Simulation summary

Within r2SCAN meta-GGA, Rb2Li2SnO4 (P-1) is found to have a mass density of 4.16 g/cm3, a decomposition energy (negative if stable) of 27 meV per atom and a cohesive energy Ec of 3.96 eV/atom.
chalcopyrite magnesium silicon phosphide was studied in r²SCAN+rVV10, where its mass density equals 2.29 g/cm3, its decomposition energy (negative if stable) equals -78 meV per atom and its cohesive energy Ec equals 3.95 eV/atom. Experimentally, it has a density of 2.29 g/cm³ (chalcopyrite, from lattice constants).
Within r2SCAN meta-GGA, Tl2TeCl6 (No. 225) is found to have a mass density of 4.76 g/cm3, a decomposition energy (negative if stable) of -42 meV per atom and a cohesive energy Ec of 2.55 eV/atom.
CsSn (I41/a) was studied in r2SCAN meta-GGA, where its mass density equals 3.80 g/cm3, its decomposition energy (negative if stable) equals 60 meV per atom and its cohesive energy Ec equals 2.33 eV/atom.